Calculated properties

formula	system	theory	remark	result
CsCl-type ruthenium monosilicide	-	RPBE	not checked against measurements	Fermi surface area summed over both spins 18.1 Å⁻²; mean Fermi velocity 11.1 ×10⁵ m/s; density of states at the Fermi level 0.135 states/(eV atom)
isolated neutral F–Cr atom pair	lowest-energy electronic solution found	scalar-relativistic r²SCAN	-	energy of the next electron configuration found above the lowest (0.45 Å apart) 0.58 eV; energy of the next electron configuration found above the lowest (0.6 Å apart) 0.79 eV; energy of the next electron configuration found above the lowest (0.7 Å apart) 0.70 eV; energy of the next electron configuration found above the lowest (0.8 Å apart) 0.40 eV; energy of the next electron configuration found above the lowest (0.9 Å apart) 0.30 eV; energy of the next electron configuration found above the lowest (1 Å apart) 0.40 eV
zinc-blende aluminum arsenide	Mg at an interstitial site, [defect] = 1×10²⁰ cm⁻³, q = +2, ignoring scattering from mobile carriers	HSE06 (partly with r²SCAN force constants) + T-matrix and Boltzmann transport	the same calculation in r2SCAN missed its lab check on dopants that give free carriers; the defect's scattering is probably a little low	lattice thermal conductivity at 200 K 76.3 W/(m K); lattice thermal conductivity at 400 K 40.6 W/(m K); lattice thermal conductivity at 600 K 28.0 W/(m K)
gas-phase reaction Sc(OMe)3 + NH3 → Sc(NH2)(OMe)2 + MeOH	-	ωB97M-V//PBE0-D3(BJ)	not checked against measurements	reaction enthalpy at 298 K 71.8 kJ/mol; Gibbs energy of reaction at 298 K and 1 bar 68 kJ/mol; Gibbs energy of reaction at 500 K and 1 bar 63 kJ/mol; Gibbs energy of reaction at 700 K and 1 bar 57 kJ/mol
clean RuAl(110)	surface Al atom (bonded to 6 Ru and 4 Al, and to Al of the adsorbate; 0.1 Å below the adsorbate-free surface's top heavy atom) beside intact adsorbed AlMe3, at a coverage of 1.00/nm²	r²SCAN+rVV10	-	shortest bond length Al-Ru 2.50 Å; longest bond length Al-Ru 2.63 Å; shortest bond length Al-Al 2.84 Å; longest bond length Al-Al 2.98 Å; bond length Al-Al (to the adsorbate) 2.68 Å
HF2⁻ attack in aqueous solution that breaks the Si–Si bond of SiH-Si at a (111)-type corner of a ten-atom silicon cage passivated with hydrogen	3 additional explicit H₂O, etchant at 1 mol L⁻¹, associative reaction path	ωB97M-V/SMD//B3LYP-D4	this method missed its lab check; the change with temperature is unreliable; a lower path may exist	Gibbs energy barrier at 80 °C (largest rise from the reactants or any minimum reached first) 121.5 kJ/mol; log10 of the Eyring rate per bond in s⁻¹ (80 °C, 1 mol/L of etchant) -5.1
gaseous SnH3(OiPr)⁻	doublet, anion of: trihydrido(isopropoxo)tin	ωB97X-D3(BJ)	-	largest H-Sn-O angle 164 degrees
Si(111):H (1 H per top Si)	etch step (*Si)GeBr3 + H2O(g) → *SiH + GeBr3(OH)(g) (H2O breaking the last Ge-Si back bond), in-plane cell area of 1.15 nm²	r²SCAN+rVV10	not checked against measurements	adsorption energy before reaction (negative if bound) -0.27 eV; reaction energy (from the separated reactants to the separated products) 0.52 eV; reaction energy (from the separated reactants to the adsorbed products, before desorption) 0.18 eV; desorption energy of the gaseous product 0.33 eV
β-Ga2O3 (C2/m) with substitutional B_Ga at a concentration of 1.6×10²¹ cm⁻³ (4.17% of Ga sites)	periodic array of neutral dopants, site beside 4 O, at the undoped r2SCAN lattice, site symmetry m	r2SCAN	not checked against measurements; another form is close in energy, and other methods may prefer it	mean nearest-neighbor distance of B 1.688 Å; shortest nearest-neighbor distance of B 1.394 Å; longest nearest-neighbor distance of B 2.518 Å; displacement of B from the lattice site 0.56 Å; mean nearest-neighbor distance of the replaced atom in the undoped host 1.847 Å; mean linear lattice strain if the cell were freed -0.300 %
(Si2Al)≡N• dangling bond near the Si3N4/polar Al0.25Ga0.75N interfaces	1.2 Å into the amorphous Si3N4 from interface 1, the metal face, (0001), of Al0.25Ga0.75N against Si3N4, total charge 0, reaction: N-H + H′2 → N-H′ + HH′	RPBE	one path at one site in one model; an end point may not be fully relaxed; more than one step, with one saddle converged; not checked against measurements	energy of the transition state relative to the neutral passivated site alone and H2 in the gas 2.79 eV
anatase TiO2:Sr,Ta (1 Sr and 2 Ta at Ti sites, 16-formula-unit cell)	lowest in energy of the arrangements tried, cell shape and volume relaxed, space group C2, parent anatase cell axes with a ≤ b	r²SCAN+rVV10	this method missed its lab check	soft-mode frequency along a 235 cm-1; soft-mode frequency along b 235 cm-1; soft-mode frequency along c 231 cm-1; soft-mode share of the ionic permittivity along a 0.21; soft-mode share of the ionic permittivity along b 0.21; soft-mode share of the ionic permittivity along c 0.13
the gas-phase reaction V(NHtBu)4 → V(NHtBu)3 + NHtBu	-	ωB97M(2)//PBE0-D3(BJ)	not checked against measurements	bond dissociation enthalpy at 298 K 327.7 kJ/mol
intermediate of the gas-phase oxidative addition Rh(acac) + H2 → RhH2(acac)	triplet, with both the old and the new bonds; acac: acetylacetonate	PW6B95-D3(BJ)//ωB97X-D3(BJ)	not checked against measurements; a ground state's spin is unsure	enthalpy at 298 K relative to the separated reactants -71.4 kJ/mol
copper-containing Σ = 3 (111)[1-10] symmetrical tilt (coherent twin) boundary in face-centred cubic Ir	Ir-site substitution, solute areal density 1.3 nm⁻²	LAK + Landauer transport	the same calculation in r2SCAN missed its lab check on pure metals' clean boundaries; may not be converged	specific resistance added to the clean boundary's 0.104 fΩ m²; specific resistance 0.203 fΩ m²; mean electron reflection probability 27.4 %; Landauer conductance per area 1.350 ×10¹⁵ S/m²
Ru(C2H5)(CO)2* dissociation into Ru(C2H5)(CO)* and CO* on Ru(10-11)	-	optB88-vdW//rev-vdW-DF2	this method puts whole depositions too far uphill	reaction energy (each species adsorbed separately) -0.09 eV
SiH4 on unterminated 4H-SiC(11-20)	coverage 0.93 per nm², reacted: split into SiH3 (on C) and H (on Si), 1 Si-H bond opened	ωB97M-V//r²SCAN+rVV10	the same calculation in r2SCAN+rVV10 missed its lab check; other products may be lower	reactive adsorption energy from the gas (negative if exothermic) -3.01 eV